At the DFT-LDA level, an atomically thin sheet of ScGeTe4 (Cmc21) (2 layers) shows a work function of 5.1 eV. According to HSE06 hybrid DFT, NbPt2 (100) (Immm) (7.0 Å film) has a work function of 4.6 eV. At the vdW-DF3-opt2 level, Co4CuSe8 (001) (F-43m) (9.8 Å film) shows a work function of 5.5 eV. At the HSE06 hybrid DFT level, PtPd5 (100) (C2/m) (9.0 Å film) shows a work function of 5.4 eV. According to MGGAC, an atomically thin sheet of PtV2S6 (C2/m) (1 layer) has a work function of 5.9 eV. According to optB88-vdW, rutile PbO2 (110) (3.5 Å film) has a work function of 6.7 eV. According to r2SCAN+D4+SOC, LiSrZnF6 (11-20) (P312) (7.7 Å film) has a work function of 8.9 eV. According to SG4, Y2Pd2Cu3 (100) (C2/m) (8.9 Å film) has a work function of 3.2 eV.